[r2SCAN+rVV10] RhInAg2F8 in P-1: volume = 13.5 Å³/atom
[r2SCAN+rVV10] SnNaCl3 in Pna21: total (electronic + ionic) dielectric constant = 13.1